First-principles data

r²SCAN+SOC gives the F_C defect in TiTaCN [R3m, no. 160] (1-in-7 replacement) a density of electronic states g(E) within roughly 0.4 eV on either side of the Fermi level of 0.356 states/eV per atom.